According to r²SCAN, an O atom (bonded to 3 In and 1 Ga; 3.04 Å from the defect) (the lower in shift of 2 such) at an O vacancy holding one H (charge +1; as H on metal; the missing O was bonded to 2 Ga and 1 Zn; nearest metals Ga at 1.8 Å, Ga at 2.1 Å, Zn at 2.7 Å, In at 3.6 Å and In at 3.9 Å) in reduced-density amorphous InGaZnO4 (ρ = 5.24 g cm⁻³) (remark: not checked against measurements; a learned potential made the glass; without the cell's charged background, about 0.2 eV higher per unit of positive charge; with the core hole its sign may differ) has an initial-state O 1s binding-energy shift (relative to its element's mean in the defect-free film) of 0.23 eV and an initial-state O 1s binding-energy shift (relative to the same atom without the defect) of 0.26 eV.